| crystal | case | functional | remark | result |
|---|---|---|---|---|
| 2,4-dimethyl-1,3-pentadiene adsorbed on α-cristobalite SiO2(101) with 4.9 single silanols per nm² | coverage 0.61 × 10¹⁴ cm⁻², molecular state | r2SCAN+rVV10 | this method missed its lab check | adsorption energy (negative if bound) -0.73 eV |
| the gas-phase dissociative ionization e⁻ + SeHI → SeH⁺ + I + 2 e⁻ | - | r2SCAN-D4//ωB97X-D3(BJ) | not checked against measurements | thermodynamic threshold energy at 0 K 11.56 eV |